DFT results

With HSE06, we obtain for a N dopant on an O site next to a F dopant on an O site in anatase TiO₂ (I4₁/amd) (remark: shallow levels aren't counted) a lowest stable charge of 0 e.
With r2SCAN with HSE06 band edges, we obtain for F on O's site in MgGeTeO6 (P-31c) (in equilibrium with the phases into which the crystal would decompose) a formation energy with Fermi level at valence band top (charge +1) of -1.39 eV, a formation energy with Fermi level at valence band top (charge 0) of 2.34 eV and a formation energy with Fermi level at valence band top (charge -1) of 6.22 eV.